an O vacancy with added Cl near the interface of amorphous SiO2 on amorphous InGaZnO4, 1.3 Å into the amorphous InGaZnO4 from interface 1 by r²SCAN (remark: one site in one model; a lower structure may be missing; not checked against measurements) -> passivation reaction energy (negative if exothermic) exchanging atoms with Cl2 molecules (Fermi level at mid-gap of amorphous InGaZnO4) -1.07 eV, passivation reaction energy (negative if exothermic) from HCl, releasing 1/2 H2 (Fermi level at mid-gap of amorphous InGaZnO4) -0.10 eV
amorphous In-Ga-Zn-O (In:Ga:Zn = 2:1:1), O atom (bonded to 2 In and 1 Ga; 2.83 Å from the defect) at an O vacancy holding one H (charge -1; as H on metal; the missing O was bonded to 1 In and 2 Ga; nearest metals Ga at 1.9 Å, In at 2.0 Å, Ga at 2.7 Å, Zn at 3.1 Å and Zn at 3.3 Å) by r²SCAN (remark: such values missed their lab check; a learned potential made the glass; it may ionize in a larger cell; metals trap two of the electrons, and in HSE06 such forms are almost never as stable as charge +1) -> quadrupole coupling C_Q of ¹⁷O 5.81 MHz, field-gradient asymmetry η 0.47
Mo_Si defect 0.4 Å beneath the Sc-terminated (010) surface of ScSi, axes c < a < b by r2SCAN+rVV10 on rescaled rev-vdW-DF2 geometries (remark: the same calculation in rev-vdW-DF2 missed its lab check on pure metals; run without spin, though it may be magnetic) -> substitution energy (Mo taken from solid Mo, Si returned to solid Si) 3.26 eV, segregation energy (from the like site 5.4 Å deep, negative if this site is favored) -0.21 eV
an adlayer of HCOO on Ru(10-11), 0.93 nm² cell by rev-vdW-DF2 -> work function (1.1 per nm²) 4.89 eV, mean Bader charge per adsorbate (1.1 per nm²) -0.58 e, work function (2.2 per nm²) 4.62 eV, mean Bader charge per adsorbate (2.2 per nm²) -0.57 e, work function (3.2 per nm²) 4.37 eV, mean Bader charge per adsorbate (3.2 per nm²) -0.58 e
Mo(CO)3* on Mo(111) by rev-vdW-DF2 -> shortest bond from adsorbate Mo to surface Mo 2.77 Å, shortest bond from adsorbate C to surface Mo 2.44 Å, Mo-C bond length within the adsorbate 2.00 Å, C-O bond length within the adsorbate 1.18 Å
RhPb2 in I4/mcm, cell and coordinates from the r²SCAN meta-GGA by HSE06 -> ballistic conductance per area (across the (001) plane) 0.417 ×10¹⁵ S/m², ballistic conductance per area (across the (100) plane) 0.523 ×10¹⁵ S/m², ballistic conductance per area (across the (110) plane) 0.512 ×10¹⁵ S/m², ballistic conductance per area (across the (101) plane) 0.459 ×10¹⁵ S/m², ballistic conductance per area (across the (111) plane) 0.466 ×10¹⁵ S/m²
germanium-doped tetragonal-phase ZrO2 (P42/nmc), doping level 6.25% of cation sites, stress-free, Zr30Ge2O64 SQS supercell, one configuration by r2SCAN+rVV10 -> volume per cation site 33.45 Å³
the reaction CH2NH2* → CH2NH* + H* on Al/Rh-terminated RhAl(110) by harmonic transition-state theory on RPBE//rev-vdW-DF2 -> log10 of the forward rate constant in s⁻¹ (200 °C) 3.7, log10 of the forward rate constant in s⁻¹ (300 °C) 5.3, log10 of the forward rate constant in s⁻¹ (400 °C) 6.5, log10 of the backward rate constant in s⁻¹ (300 °C, per site at unit coverages) 5.3
N_O defect in melt-quenched amorphous InGaZnO4 (quench rate: 3 K/ps), on O site, pre-defect bond distances 1.97 Å to Zn and 2.10/2.27/2.45 Å to In by HSE06 (relaxed in HSE06) (remark: a learned potential made the glass; not checked against measurements, and a related check on crystals missed; one site in one model) -> effective correlation energy U 0.13 eV
zinc-blende SiGe in F-43m, Sn on Ge's site next to interstitial H, an ordered alloy, charge -1, C3v symmetry, local vibrational mode: the 4th highest of 4, mostly of atoms other than the defect's H, in a phonon gap by r²SCAN (remark: the cell may be too small) -> share of the mode's kinetic energy (on a Si 1.61 Å from the defect's H) 0.79, share of the mode's kinetic energy (on a nearby Sn) 0.08
vacancy-compensated Hf-doped zinc-blende GaN (Hf on 12.5% and vacancies on 4.17% of cation sites), stress-free, Ga40Hf6N48 SQS supercell, one configuration by HSE06 on r2SCAN+rVV10 geometries (remark: not checked against measurements) -> highest filled level relative to the wurtzite phase's (aligned at the anions) 0.07 eV, lowest empty level relative to the wurtzite phase's (aligned at the anions) -0.20 eV
AlCl3 adsorbed on Si(100)-(2×1), with one F on each dimer atom, coverage 0.85 per nm², intact by rev-vdW-DF2//r2SCAN+rVV10 (remark: not checked against measurements; counts from the monomer, though the vapour can be largely dimers; at best metastable, as a reacted form is lower in r2SCAN+rVV10) -> adsorption energy (negative if bound) -0.86 eV
the aqueous cleavage of the Zr-O bond of Zr(OH)3-OZr(OH)3 (a cluster model of ZrO2) by HO2⁻ (keeping its O-O bond), 3 further explicit waters, etchant at 1 mol/L, a path on which the metal first binds the new group by ωB97M-V/SMD//B3LYP-D4 (remark: this method missed its lab check; includes the metal's uptake of water; the metal may hold too few waters; forms with a further bridge, which can be much lower, were left out) -> Gibbs energy of the reactant complex relative to the separated reactants (25 °C) -69.5 kJ/mol, Gibbs energy of the first intermediate relative to the separated reactants (with the bond whole and a new group other than water on the metal, 25 °C) -84.4 kJ/mol, Gibbs energy of the second transition state relative to the separated reactants (H transfer, 25 °C) -81.2 kJ/mol, Gibbs energy of the second intermediate relative to the separated reactants (with the bond whole and a new group other than water on the metal, 25 °C) -98.7 kJ/mol, Gibbs energy of the third transition state relative to the separated reactants (Zr-O forms and H transfer, 25 °C) -79.6 kJ/mol, Gibbs energy of the third intermediate relative to the separated reactants (with the bond whole and a new group other than water on the metal, 25 °C) -112.4 kJ/mol
C2H4* on Co(0001) by rev-vdW-DF2 (remark: this method missed its lab check on binding energies) -> harmonic free energy of adsorption at 10 Pa (200 °C) 0.03 eV, harmonic free energy of adsorption at 10 Pa (300 °C) 0.28 eV, harmonic free energy of adsorption at 10 Pa (400 °C) 0.53 eV
HfZrO4 in Pc, interstitial O, polar orthorhombic phase, Hf and Zr in alternate (001) planes, charge 0, at a 3-fold site of O, C1 symmetry, local vibrational mode: the only one, mainly a stretch of O-O by RPBE at r2SCAN's lattice (remark: its lab check passed, but had no case like this; the structure may be metastable in r2SCAN) -> harmonic wavenumber 908 cm-1
Fe adatom on free-standing 1H-WSe2 monolayer with a W monovacancy by RPBE on r2SCAN+rVV10 geometries (remark: the same calculation in r2SCAN+rVV10 missed its lab check) -> binding energy (at its deepest site, against the free atom, positive if bound) 6.79 eV, energy relative to an adatom on the pristine sheet (at its deepest site) -5.96 eV
I41/amd TiO2 (anatase) as a freestanding (001) slab 4 cation layers thick, bare surfaces by PBEsol on r2SCAN+rVV10 geometries (remark: not checked against measurements; these methods wrongly put other TiO2 phases below rutile) -> energy relative to the bulk rutile (P42/mnm) phase 426.0 meV per cation, energy of the crystal that it was cut from relative to the bulk rutile (P42/mnm) phase -63.4 meV per cation
the gas-phase dissociation CoMe(CO)4⁺ → Co(CO)4⁺ + CH3 by ωB97M-V//ωB97X-D3(BJ) (remark: not checked against measurements; far from the other functionals; the double hybrid and the other functionals disagree; a ground state's spin is unsure) -> dissociation energy at 0 K 1.28 eV
α-cristobalite SiO2(101) slab with a surface F density of 4.9 atoms/nm², surface Si atom (bonded to F and 3 O, and to N of the adsorbate; 1.2 Å below the adsorbate-free surface's top heavy atom) beside intact adsorbed SiMe3(NMe2), surface coverage 0.61 nm⁻² by r2SCAN+rVV10 -> bond length Si-F 1.62 Å, shortest bond length Si-O 1.64 Å, longest bond length Si-O 1.70 Å, bond length Si-N (to the adsorbate) 2.07 Å
polar orthorhombic (Pca21) ZrO2, (111) film at -3% biaxial strain, uniform polarization reversal with oxygen crossing the cation planes, through Pbcm by r2SCAN+rVV10 -> volume per cation site (at the transition state) 32.15 Å³, calculated band gap (at the transition state) 4.54 eV
amorphous In-Ga-Zn-O (In:Ga:Zn = 2:2:1), O atom (bonded to 2 In and 1 Ga; 3.17 Å from the defect) at interstitial H (charge +1; as a hydroxyl; nearest metals Ga at 2.4 Å, Ga at 2.4 Å, In at 2.9 Å, In at 3.1 Å and Ga at 3.1 Å) by r²SCAN (remark: such values missed their lab check; a learned potential made the glass) -> quadrupole coupling C_Q of ¹⁷O -3.91 MHz, field-gradient asymmetry η 0.84
SiH3Cl adsorbed on Si-terminated C54 TiSi2(111) with 8.8 × 10¹⁴ atoms/cm² of predeposited Si, slab area 1.36 × 10⁻¹⁴ cm² per cell by r2SCAN+rVV10//rev-vdW-DF2 (remark: the same calculation in rev-vdW-DF2 missed its lab check on clean surfaces) -> adsorption energy (negative if bound) -0.31 eV
(0001) face of beta-Si3N4 bearing 6.0 OH and 6.0 NH species per square nanometre, Hf atom (bonded to 4 Cl, and to O of the surface) of intact adsorbed HfCl4, surface coverage 0.67 nm⁻² by r2SCAN ΔSCF on r2SCAN+rVV10 geometries (remark: not checked against measurements; the surface is metastable, as it has a lower form; a bond of the surface opens; less sure for a transition metal in a compound) -> core-level Hf 4f7/2 binding-energy shift (relative to Hf bonded to 4 Cl in gaseous HfCl4) -1.38 eV, initial-state part of the Hf 4f7/2 shift (relative to Hf bonded to 4 Cl in gaseous HfCl4) -0.42 eV, final-state (screening) part of the Hf 4f7/2 shift (relative to Hf bonded to 4 Cl in gaseous HfCl4) -0.96 eV
4H-polytype SiC, (0001) surface with bilayer steps, remaining dangling bonds terminated by H, reaction C3H8(g) → CH(CH3)2* + H* (dissociative adsorption) at two neighbouring atoms of a step's edge (bare C and bare C), slab model with a 2.62 nm² lateral cell by r2SCAN+rVV10 (remark: not checked against measurements) -> adsorption energy before reaction (negative if bound) -0.26 eV, reaction energy (from the separated reactants to the product) -1.98 eV